Q: What does optB88-vdW on rev-vdW-DF2 geometries give for an ordered monolayer of the alcohol C8H18O (R-OH → RO* + ½ H2, R = octyl) on clean Ir(111) (areal density 5.24 nm⁻², 1-molecule supercell) (remark: not checked against measurements; noisy by about 0.05 eV)?
A: The WF of the uncoated surface is 5.77 eV.